When Ag1 C1 N1 O1 [Cmcm] is calculated with HSE06+D3 (remark: doubtful: it relaxed to a cell whose proportions differ from the given one's by over 8%), the volume per atom is 15.9 Å³ per atom.
We ran r²SCAN on Ba2InTaO6 [Fm-3m] and found that its theoretical VBM–CBM gap is 4.80 eV.
We ran vdW-DF2 on AcCuOTe [P4/nmm] and found that its lowest optical phonon frequency at Γ (imaginary shown as negative) is -43.99 1/cm.
We ran PET-MAD-S 1.6+D3(BJ) (machine-learned potential) on Fr2TlInCl6 [Fm-3m] and found that its volume per atom is 33.2 Å³ per atom.
When In1 O3 Sb1 [R3m] (at 6 GPa) is calculated with HSE06+BSE, the lowest direct exciton binding energy is 0.423 eV, the E$_{opt}$ (first bright exciton) is 4.508 eV and the n(589 nm) with excitonic effects is 2.266.
When Ca1 Ge1 N1 [P4/nmm] is calculated with HISS (remark: without LO-TO splitting), the top zone-centre optical mode is 795 1/cm.
When Ba3In2As3P [C2] (at 1 GPa) is calculated with PET-OMat-S (machine-learned potential) (remark: without LO-TO splitting), the top zone-centre optical mode is 285 1/cm.
We ran r²SCAN on Ba1 Co2 F6 [P$\bar{3}$1m] (remark: without LO-TO splitting) and found that its top zone-centre optical mode is 450 1/cm.